Calculated properties

Sc2NiAg(103) slab in P4/mmm, no spin / r2SCAN / surface energy 1.29 J/m^2
CrB-type tantalum monoboride(130) slab / r2SCAN / surface energy 3.68 J/m^2